Computed values

compound & space group & system & measured & theory & remark & result \\
\hline
Rb₂NaP & No. 194 & under biaxial strain of +0.75% in the (0001) plane & - & GGA-PBEsol & without LO-TO splitting & highest zone-center phonon frequency 171 cm⁻¹ \\
Mg2STe & P3m1 & - & - & LDA & doubtful & hole mass (harmonic mean over directions) 0.449 m_e \\
CuAgZnSiSTe₃ & No. 1 & - & - & HSE06 & - & formation energy -0.3 eV per atom \\
Rh₂IrCu₃ & No. 38 & - & - & PET-OMAD-S (machine-learned potential) & - & highest zone-centre vibration of the computed cell 260.6 cm⁻¹ \\
MgBiO₃ & No. 148 & - & - & GGA-PBEsol & - & computed smallest direct gap 1.040 eV \\
SnSeTe & P-3m1 & - & - & rVV10 & - & lowest optical phonon at the zone centre (negative if imaginary) 33.07 cm⁻¹ \\
Cs₂SrCl₄ & No. 139 & - & - & PET-OMat-S (machine-learned potential) & - & volume 41 Å³ per atom \\
Na₃HF₂ & No. 71 & uniaxial [001] strain of -1.6% & - & r²SCAN & - & longest distance from H to its first shell of neighbours 2.338 Å; mean transverse strain 0.353 % \\
YAgTe₂ & No. 19 & - & YAgTe2 (trigonal, CuScS2 type, P3m1): density 6.6 g/cm³ (X-ray) & HSE06 & - & lattice constant a 4.580 Å; lattice constant b 7.170 Å; lattice constant c 14.64 Å; density 6.245 g/cm³; mean distance to the nearest neighbour 2.914 Å; mean distance from Y to its 9 nearest neighbours 3.293 Å \\
HgZn₂Te₃ & No. 20 & - & - & GGA-PBEsol & - & formation energy -0.3 eV per atom \\
L10 CoPt & - & uniaxial [110] strain of -1.2% & - & MEAM (force field) & - & lowest optical phonon at the zone centre (negative if imaginary) 171.7 cm⁻¹ \\
La2Au3Ga & Pmm2 & on the lattice of Sr2Au3Ga & - & optB86b-vdW & - & density of states within about 0.2 eV of the Fermi level 0.717 states/eV per atom \\